Calculated properties

Task: estimate the HSE06 result for V_O + 2 H near the a-Al2O3/a-SiO2 interface (0.5 Å into the a-SiO2 from interface 1) (remark: one site in one model; one charge is only metastable; includes a wider rearrangement of the stack; this method missed its lab check).
Answer: Fermi level above the amorphous Al2O3 VBM at which charge states 0 and -1 have equal formation energy 5.73 eV